First-principles data

At the r2SCAN level, Sb migration by the vacancy mechanism in NbC in Fm-3m (on C's site, paired with a vacancy of C, rich limits set by the pure elements or spontaneous vacancies, ignoring other compounds) (remark: this method missed its lab check; diffusion in real samples may be far faster) shows a Q with thermal equilibrium vacancies (Nb-rich limit) of 3.21 eV and a Q with thermal equilibrium vacancies (C-rich limit) of 3.27 eV. According to PBEsol on r2SCAN geometries, Be diffusing by the vacancy mechanism in NbSi2 (niobium disilicide) in P6222 (Si sublattice, paired with V_Si, rich limits at the elemental references or the onset of spontaneous vacancy formation, other compounds not considered) (remark: the same calculation in r2SCAN missed its lab check; diffusion in real samples may be far faster) has a Q with thermal equilibrium vacancies (Nb-rich limit) of 2.74 eV and a Q with thermal equilibrium vacancies (Si-rich limit) of 3.73 eV. At the r2SCAN level, Pt migration by the vacancy mechanism in Ti3SiC2 in P63/mmc (on Si's site, paired with a vacancy of Si) (remark: this method missed its lab check; diffusion in real samples may be far faster) shows a diffusion activation energy at the equilibrium vacancy concentration, bulk Si reference of 2.62 eV. According to RPBE on r2SCAN geometries, Sb migration by the vacancy mechanism in Ag in Fm-3m (on Ag's site, paired with a vacancy of Ag) (remark: the same calculation in r2SCAN missed its lab check on differences between solutes) has an intrinsic diffusion activation energy (equilibrium vacancies) of 1.03 eV and a Q at fixed vacancy concentration of 0.39 eV. At the PBEsol on r2SCAN geometries level, Sb diffusing by the vacancy mechanism in Al (aluminium) in Fm-3m (substitutional on the Al site, paired with V_Al) (remark: the same calculation in r2SCAN missed its lab check on differences between solutes) shows an intrinsic diffusion activation energy (equilibrium vacancies) of 1.03 eV and a Q at fixed vacancy concentration of 0.34 eV. According to r2SCAN, W diffusing by the vacancy mechanism in IrSi (iridium monosilicide) in Pnma (Ir-site species + V_Ir pair, cell setting b < a < c, chemical-potential range cut off by elemental precipitation or spontaneous vacancies, stability against other compounds not imposed) (remark: this method missed its lab check; a lower path may be missing; diffusion in real samples may be far faster) has a Q with thermal equilibrium vacancies (Ir-rich limit) of 4.78 eV and a Q with thermal equilibrium vacancies (Si-rich limit) of 3.32 eV. At the PBEsol on r2SCAN geometries level, K diffusing by the vacancy mechanism in RhSi (rhodium monosilicide) in Pnma (Si-site species + V_Si pair, cell setting b < a < c, chemical-potential range cut off by elemental precipitation or spontaneous vacancies, stability against other compounds not imposed) (remark: the same calculation in r2SCAN missed its lab check; diffusion in real samples may be far faster) shows a Q with thermal equilibrium vacancies (Rh-rich limit) of 2.24 eV and a Q with thermal equilibrium vacancies (Si-rich limit) of 4.01 eV. According to r2SCAN, Ge diffusing by the vacancy mechanism in Mo3Si (trimolybdenum silicide) in Pm-3n (Mo sublattice, paired with V_Mo, rich limits at the elemental references or the onset of spontaneous vacancy formation, other compounds not considered) (remark: this method missed its lab check; an upper bound; diffusion in real samples may be far faster) has a Q with thermal equilibrium vacancies (Mo-rich limit) of 3.84 eV and a Q with thermal equilibrium vacancies (Si-rich limit) of 3.40 eV. At the r2SCAN level, Cd diffusing by the vacancy mechanism in TaC (tantalum(IV) carbide) in Fm-3m (Ta sublattice, paired with V_Ta, rich limits at the elemental references or the onset of spontaneous vacancy formation, other compounds not considered) (remark: this method missed its lab check; an upper bound; diffusion in real samples may be far faster) shows a Q with thermal equilibrium vacancies (Ta-rich limit) of 7.83 eV and a Q with thermal equilibrium vacancies (C-rich limit) of 7.20 eV. At the r2SCAN level, Bi migration by the vacancy mechanism in VN in P-6m2 (on V's site, paired with a vacancy of V, rich limits set by the pure elements or spontaneous vacancies, ignoring other compounds) (remark: this method missed its lab check; a structure wasn't relaxed in its final electronic state; diffusion in real samples may be far faster) shows a Q with thermal equilibrium vacancies (V-rich limit) of 6.52 eV and a Q with thermal equilibrium vacancies (N-rich limit) of 3.81 eV. At the RPBE on r2SCAN geometries level, Cr diffusing by the vacancy mechanism in NbN (niobium(III) nitride) in P-6m2 (Nb sublattice, paired with V_Nb, rich limits at the elemental references or the onset of spontaneous vacancy formation, other compounds not considered) (remark: the same calculation in r2SCAN missed its lab check; diffusion in real samples may be far faster) shows a Q with thermal equilibrium vacancies (Nb-rich limit) of 5.57 eV and a Q with thermal equilibrium vacancies (N-rich limit) of 3.66 eV. At the PBEsol on r2SCAN geometries level, Bi diffusing by the vacancy mechanism in Ni2Al3 in P-3m1 (Al sublattice, paired with V_Al, rich limits at the elemental references or the onset of spontaneous vacancy formation, other compounds not considered) (remark: the same calculation in r2SCAN missed its lab check; an upper bound; diffusion in real samples may be far faster) shows a Q with thermal equilibrium vacancies (Ni-rich limit) of 2.57 eV and a Q with thermal equilibrium vacancies (Al-rich limit) of 3.60 eV. At the r2SCAN level, Ca diffusing by the vacancy mechanism in Ru (elemental ruthenium) in P63/mmc (substitutional on the Ru site, paired with V_Ru) (remark: this method missed its lab check on differences between solutes) shows an intrinsic diffusion activation energy (equilibrium vacancies) of 4.28 eV and a Q at fixed vacancy concentration of 1.46 eV. According to PBEsol on r2SCAN geometries, Be migration by the vacancy mechanism in WSi2 in I4/mmm (on Si's site, paired with a vacancy of Si, rich limits set by the pure elements or spontaneous vacancies, ignoring other compounds) (remark: the same calculation in r2SCAN missed its lab check; may not be converged with the cell's size; diffusion in real samples may be far faster) has a Q with thermal equilibrium vacancies (W-rich limit) of 2.68 eV and a Q with thermal equilibrium vacancies (Si-rich limit) of 3.35 eV. According to r2SCAN, K diffusing by the vacancy mechanism in NiAl (nickel monoaluminide) in Pm-3m (Ni sublattice, paired with V_Ni, rich limits at the elemental references or the onset of spontaneous vacancy formation, other compounds not considered) (remark: this method missed its lab check; may not be converged with the cell's size; an upper bound; diffusion in real samples may be far faster) has a Q with thermal equilibrium vacancies (Ni-rich limit) of 3.65 eV and a Q with thermal equilibrium vacancies (Al-rich limit) of 2.59 eV. According to r2SCAN, Mn diffusing by the vacancy mechanism in Mo3Al in Pm-3n (Mo sublattice, paired with V_Mo, rich limits at the elemental references or the onset of spontaneous vacancy formation, other compounds not considered) (remark: this method missed its lab check; an upper bound; diffusion in real samples may be far faster) has a Q with thermal equilibrium vacancies (Mo-rich limit) of 6.33 eV and a Q with thermal equilibrium vacancies (Al-rich limit) of 5.98 eV. At the optB86b-vdW on r2SCAN geometries level, Sb diffusing by the vacancy mechanism in OsAl in Pm-3m (Os sublattice, paired with V_Os, rich limits at the elemental references or the onset of spontaneous vacancy formation, other compounds not considered) (remark: the same calculation in r2SCAN missed its lab check; an upper bound; diffusion in real samples may be far faster) shows a Q with thermal equilibrium vacancies (Os-rich limit) of 4.11 eV and a Q with thermal equilibrium vacancies (Al-rich limit) of 3.38 eV. According to r2SCAN, K diffusing by the vacancy mechanism in Ti2AlC in P63/mmc (substitutional on the Al site, paired with V_Al) (remark: this method missed its lab check; a structure wasn't relaxed in its final electronic state; diffusion in real samples may be far faster) has a diffusion activation energy at the equilibrium vacancy concentration, bulk Al reference of 3.53 eV. According to r2SCAN, Ag diffusing by the vacancy mechanism in RhAl (rhodium aluminide) in Pm-3m (Al sublattice, paired with V_Al, rich limits at the elemental references or the onset of spontaneous vacancy formation, other compounds not considered) (remark: this method missed its lab check; diffusion in real samples may be far faster) has a Q with thermal equilibrium vacancies (Rh-rich limit) of 2.70 eV and a Q with thermal equilibrium vacancies (Al-rich limit) of 4.48 eV.